NiAl (CsCl-type) Σ7(321)[-111] STGB with Co substituted for Al, areal solute density 1.09 atoms/nm²; DFT-LDA; magnetic moment of the Co solute 1.06 μB